First-principles data

compound & symmetry & case & theory & remark & surface formation energy [J/m2] \\
\hline
CsPtRb(11$\bar{2}$4) slab & P6$_{3}$/mmc & - & r²SCAN+rVV10 & perhaps lowered by a distortion & 0.34 \\
MnSn$_{2}$(111) slab & I4/mcm & - & DFT (r2SCAN) & - & 0.82 \\
AlTiO3 & R32 & (10-14) surface & DFT (r2SCAN) & - & 1.54 \\
CuLi$_{24}$P$_{4}$Zn$_{7}$(10$\bar{1}$0) slab & P3m1 & - & DFT (r2SCAN) & perhaps lowered by a distortion & 0.74 \\
perovskite YGaO3 & Pnma & (012) surface & DFT (r2SCAN) & - & 1.54 \\
Pd3PbSn5 & P4/nmm & (102) surface & DFT (r2SCAN) & - & 0.61 \\
CsCl-type RuSi & Pm-3m & (110) surface & DFT (PBEsol) & - & 1.90 \\
Ge$_{2}$O$_{6}$Ti(100) slab & Pnnm & - & DFT (r2SCAN) & - & 1.03 \\
Zn2Ga2S5 & C2 & (10-1) surface & DFT (r2SCAN) & - & 0.51 \\
Ba$_{5}$Bi$_{3}$(11$\bar{2}$0) slab & P6$_{3}$/mcm & - & r²SCAN+rVV10 & - & 0.62 \\
AlBaO$_{6}$SrTa(001) slab & P4/nmm & - & DFT (r2SCAN) & - & 1.25 \\
Bi$_{7}$O$_{48}$PdPtSc$_{7}$Sr$_{16}$(1$\bar{1}$0) slab & P$\bar{1}$ & - & DFT (r2SCAN) & - & 1.15 \\